First-principles data

Si(100)-(2×1), with one Cl on each dimer atom, recoil ejection of SiCl from the surface, kick 25° from the outward normal at a random open azimuth to the group SiCl as a whole, which has 3 Si-Si bonds to the surface and whose Si lies 1.94 Å below the highest atom, 1.18 nm² cell at 0 K, one trajectory after a recoil of 9.442 eV / r2SCAN molecular dynamics / kinetic energy of the SiCl along the normal (at 11.48 fs): 6.68 eV / kinetic energy of the SiCl along the normal (at 24.11 fs): 4.49 eV / kinetic energy of the SiCl along the normal (at 39.02 fs): 2.58 eV / kinetic energy of the SiCl along the normal (at 58.67 fs): 1.71 eV / kinetic energy of the SiCl along the normal (at 83.4 fs): 1.12 eV / kinetic energy of the SiCl along the normal (at 111.89 fs): 0.87 eV